Task: estimate the HSE06 result for ordered Sr0.5Ca1.5Cd2P3 (space group Cm).
Answer: theoretical density 4.361 g/cc, average nearest-neighbor distance ⟨dNN⟩ 2.647 Å, unit cell dimension a 15.78 Å, length of lattice vector b 4.292 Å, unit-cell edge length c 11.83 Å and interaxial angle β in the conventional cell 126.7 deg

Task: estimate the r2SCAN result for a neutral missing C atom (VC) in CInScTi2 (space group P4/mmm) (30-atom cell).
Answer: avg. 1NN radial relaxation around the defect (+ outward, − inward) 0.009 Å and maximum change in position of a host atom 0.020 Å

Q: What does r2SCAN+SOC give for a Tl dopant on an Al site (TlAl) in AlIn2Zr3 (space group P4/mmm) (1 in 4) (remark: doubtful: it includes the strain energy of another functional's geometry)?
A: The substitution energy E_sub is 0.74 eV.

Q: What does r2SCAN-L give for RuRh2Pd (space group R-3m) (remark: doubtful: it includes the strain energy of another functional's geometry)?
A: The ΔHf is 0.02 eV/atom.